DFT results

1. Hf₂Ti₂BiSb (1 0 0) surface (I4mm), 7.9 Å thick film: HISS (remark: doubtful: it includes the strain energy of another functional's geometry) surface energy 1.76 J/m²
2. YAlO3, (010) film, about 11 Å thick (on the ordered crystal's own axes): HISS calculated E_g^dir 6.110 eV
3. TiNiCu2, (001) film, about 10 Å thick ({001} on the underlying tetragonal axes), with Co for the outermost Cu: vdW-DF-cx D(E) averaged from about 0.2 eV below to about 0.2 eV above E_F 0.624 states/eV per atom
4. Sc₁₀Ga₃Sb₃ (P6̄2m): HISS D(E) averaged from about 0.4 eV below to about 0.4 eV above E_F 0.452 states/eV per atom